VASP (HSE06 single points, Freysoldt) predicts that a vacancy on a four-coordinated site in HfO₂ for Δμ(O) = −4.33 eV (remark: Fermi level 2 eV below the conduction edge) has an energy of formation of 2.22 eV.